ωB97X-D3(BJ) run on gaseous BCpMe2⁻, doublet, anion of: (cyclopentadienyl)dimethylborane finished: Hirshfeld charge on B = 0.02 e, Hirshfeld (stockholder) charge of coordinated cyclopentadienyl = -0.62 e, lowest net Hirshfeld charge of an individual CH₃ ligand = -0.21 e, max. Hirshfeld charge on one Me ligand = -0.20 e, Hirshfeld spin population on the B atom = 0.16, cyclopentadienyl ligand spin population from Hirshfeld analysis = 0.79
ωB97X-D3(BJ) run on gaseous BCl2(NiPr2), name: dichloro(diisopropylamino)borane finished: Hirshfeld charge on B = 0.15 e, q_Hirshfeld per Cl atom = -0.10 e, stockholder charge on the diisopropylamide ligand = 0.04 e